Simulation summary

## BaIn2Sb4 (Pnma), (001) surface
r2SCAN+rVV10 results
surface energy: 0.5 J/m²

## Co8Pt3 (I4/mmm, No. 139), (105) face
r2SCAN results
remark: perhaps lowered by a distortion
surface energy: 2.1 J/m²

## Li2PtIn8 (P4/mmm, No. 123), (113) face
r2SCAN results
surface energy: 0.5 J/m²

## A15 trivanadium silicide, (211) face
r2SCAN results
surface energy: 2.5 J/m²

## BaCo5P3 (Cmcm, No. 63), (130) face
r2SCAN results
surface energy: 1.4 J/m²

## TlSeS (C2, No. 5), (110) face
r2SCAN+rVV10 results
remark: may be polar
surface energy: 0.3 J/m²

## Y3CoO6 (Cmc21), (021) surface
r2SCAN results
surface energy: 1.2 J/m²

## Nb3Fe20B6 (Fm-3m, No. 225), (111) face
r2SCAN results
surface energy: 2.4 J/m²